We ran ωB97M-V//r²SCAN+rVV10 on the reaction Si-H* + Hf(OiPr)4 → Si-OiPr* + HfH(OiPr)3 (Hf(OiPr)4 = tetraisopropoxohafnium) on 2×1-reconstructed Si(100) with both atoms of each dimer terminated by one H apiece (lateral cell area: 2.36 nm²) (remark: r2SCAN+rVV10 missed its lab check on barriers) and found that its activation barrier (from the adsorbed state) is 0.98 eV and its transition-state energy (relative to the separated reactants) is 0.06 eV.

We ran r²SCAN+rVV10 on the reaction [C5H7N2]* + Mo(CO)6 → [C5H7N2]Mo(CO)5* + CO at a full inhibitor layer of 1,3-dimethylimidazol-2-ylidene (bound by IMe → C5H7N2* + ½ H2; 3.4 per nm²) on clean TiN(100) (lateral cell area: 1.78 nm²) (remark: not checked against measurements; from a constrained structure, not a true saddle; its electronic state is in doubt; the adsorbed precursor is ionized, so this holds only at about one per cell) and found that its activation barrier (from the adsorbed state) is 3.35 eV.

When the reaction MoO2(acac)* + H2 → MoHO2* + Hacac on Cu2O(100) with 5.6 bridging OH per nm² (a model of copper's native oxide), carrying the product of O-H* + MoO2(acac)2 → O-MoO2(acac)* + Hacac (lateral cell area: 1.43 nm²) is calculated with optB88-vdW//r²SCAN+rVV10 (remark: not checked against measurements; the precursor's own reaction is doubtful), the activation barrier (from the adsorbed state) is 1.24 eV, the transition-state energy (relative to the separated reactants) is 1.12 eV, the reaction energy (from the separated reactants to the adsorbed products) is 0.67 eV, the reaction energy (from the separated reactants to the separated products) is 1.58 eV and the desorption energy of the gaseous product is 0.92 eV.

When the reaction CoCp(CO)2 → Co(CO)2* + C5H5* (CoCp(CO)2 = dicarbonyl(cyclopentadienyl)cobalt) on amorphous HfO2 surface with an OH density of 6.7 nm⁻² (lateral cell area: 1.19 nm²) is calculated with optB88-vdW//r²SCAN+rVV10 (remark: r2SCAN+rVV10 missed its lab check on barriers; a lower path may exist; one patch of a glass that a learned potential made; the saddle may be that of another motion), the activation barrier (from the adsorbed state) is 2.21 eV and the transition-state energy (relative to the separated reactants) is 1.17 eV.

When the reaction Si(NCO)4 → SiC4N4O4* (in which the surface's Si-N bond parts) on amorphous Si3N4 with 4.3×10¹⁴ cm⁻² NH2 and 4.3×10¹⁴ cm⁻² NH (lateral cell area: 1.16 nm²) is calculated with optB88-vdW//r²SCAN+rVV10 (remark: r2SCAN+rVV10 missed its lab check on barriers; its edge-sharing tetrahedra may be unusually reactive; one patch of a glass that a learned potential made; the adsorbed and transition states count from slightly different forms of the surface; the reference surface relaxed to a lower form; the slab has a lower form; the surface rearranged as it relaxed), the activation barrier (from the adsorbed state) is 0.77 eV.

We ran HSE06-D3(BJ)//r²SCAN+rVV10 on the reaction Ru(chd)(CO)2* + H2 → RuH(CO)2(chd·H)* (and then RuC8H10O2 leaves to the gas) on a-Al2O3 (7.2 OH nm⁻²) bearing Ru(chd)(CO)2* from Ru(chd)(CO)3 → Ru(chd)(CO)2* + CO (lateral cell area: 1.11 nm²) (remark: not checked against measurements; one patch of a glass that a learned potential made; the saddle covers only part of the step; the saddle may be that of another motion; the slab has a lower form) and found that its activation barrier (from the adsorbed state) is 0.76 eV and its transition-state energy (relative to the separated reactants) is 0.64 eV.

When the reaction Mo(cht)(CO)3 → C10H7MoO3* + H* (by C-H scission, and then H2O leaves to the gas, taking the surface's OH with it; Mo(cht)(CO)3 = tricarbonyl(cycloheptatriene)molybdenum) on wurtzite CoO(0001) with 5.7 bridging OH per nm² (a model of native cobalt oxide) (lateral cell area: 1.40 nm²) is calculated with HSE06-D3(BJ)//r²SCAN+rVV10 (remark: r2SCAN+rVV10 missed its lab check on barriers; a lower path may exist; includes a rearrangement of the surface; the adsorbed molecule has a nearly broken bond), the activation barrier (from the adsorbed state) is 1.56 eV.

We ran optB88-vdW//r²SCAN+rVV10 on the reaction Hf(MeCp)2Me2 → Hf(MeCp)2Me* + Me* (Hf(MeCp)2Me2 = dimethylbis(methylcyclopentadienyl)hafnium) on bare Ru(0001) (1.57 nm² cell) (remark: r2SCAN+rVV10 missed its lab check on barriers; a higher saddle may lie on the way; a lower path may exist; the adsorbed molecule has a nearly broken bond) and found that its activation barrier (from the adsorbed state) is 0.28 eV.

We ran r²SCAN+rVV10 on the reaction Si-H* + B2H6 → Si-B2H5* + H2 on Si0.5Ge0.5(100)-(2×1), with one H on each dimer atom (1.22 nm² cell) (remark: this method missed its lab check on barriers; an approximate top, which may be no true saddle; one random arrangement of the alloy) and found that its activation barrier (from the adsorbed state) is 1.61 eV and its transition-state energy (relative to the separated reactants) is 1.41 eV.

We ran optB88-vdW//r²SCAN+rVV10 on the reaction O-H* + Mo(cht)(CO)3 → O-Mo(CO)3(cht·H)* (Mo(cht)(CO)3 = tricarbonyl(cycloheptatriene)molybdenum) on hydroxylated monoclinic ZrO2(-111), with 4.5 bridging OH per nm² (1.33 nm² cell) (remark: r2SCAN+rVV10 missed its lab check on barriers; a lower, reacted state exists; includes a rearrangement of the surface) and found that its activation barrier (from the adsorbed state) is 0.62 eV.

We ran ωB97M-V//r²SCAN+rVV10 on the reaction O-H* + Ru(PhEt)(Et-chd) → O-Ru(PhEt)(Et-chd·H)* (Ru(PhEt)(Et-chd) = (1-ethyl-1,4-cyclohexadiene)(ethylbenzene)ruthenium) on (101) face of α-cristobalite (SiO2) bearing 4.9 single silanol groups per square nanometer (lateral cell area: 1.63 nm²) (remark: r2SCAN+rVV10 missed its lab check on barriers; a lower path may exist) and found that its activation barrier (from the adsorbed state) is 0.98 eV and its transition-state energy (relative to the separated reactants) is -0.10 eV.

We ran rev-vdW-DF2//r²SCAN+rVV10 on the reaction C3H7O* → C3H7* + O* at a full inhibitor layer of isopropanol (bound by iPrOH → C3H7O* + ½ H2; 3.4 per nm²) on clean (111) facet of Cu (lateral cell area: 1.48 nm²) (remark: r2SCAN+rVV10 missed its lab check on layers' densities and losses) and found that its activation barrier is 1.81 eV.

We ran r²SCAN+rVV10 on the reaction Hf(OiPr)4 → Hf(OiPr)3* + OiPr* (Hf(OiPr)4 = tetraisopropoxohafnium) on clean (111) facet of Pt (lateral cell area: 1.67 nm²) (remark: this method missed its lab check on barriers; its electronic state is in doubt; the saddle may be that of another motion) and found that its activation barrier (from the adsorbed state) is 0.84 eV.

We ran r²SCAN+rVV10 on the reaction C2H5O* + H2 → EtOH + H* at a full inhibitor layer of ethanol (bound by EtOH + OH* → C2H5O* + H2O; 3.4 per nm²) on amorphous MoO3 with 4.1 OH per nm² (a model of molybdenum's native oxide) (1.46 nm² cell) (remark: this method missed its lab check on layers' densities and losses; one patch of a glass that a learned potential made) and found that its activation barrier (from the adsorbed state) is 1.55 eV, its transition-state energy (relative to the separated reactants) is 1.40 eV, its reaction energy (from the separated reactants to the adsorbed products) is 1.35 eV, its reaction energy (from the separated reactants to the separated products) is 1.77 eV and its desorption energy of the gaseous product is 0.42 eV.

We ran r²SCAN+rVV10 on the reaction Ru(acac)2(CO)2 → Ru(acac)(CO)2* + acac* (Ru(acac)2(CO)2 = bis(acetylacetonato)dicarbonylruthenium) on clean (0001) facet of Co (lateral cell area: 1.47 nm²) (remark: this method missed its lab check on barriers; a higher saddle may lie on the way; crowded by its periodic images; the adsorbed molecule has a nearly broken bond) and found that its activation barrier (from the adsorbed state) is 1.02 eV.

We ran r²SCAN+rVV10 on the reaction Hf(MeCp)2Me(OMe) → C14H19HfO* + H* (by C-H scission; Hf(MeCp)2Me(OMe) = methoxo(methyl)bis(methylcyclopentadienyl)hafnium) on bare TiSi2(001) in the C54 phase (lateral cell area: 1.57 nm²) (remark: this method missed its lab check on barriers; a lower, reacted state exists; the saddle may be that of another motion; the slab has a lower form) and found that its activation barrier (from the adsorbed state) is 0.22 eV.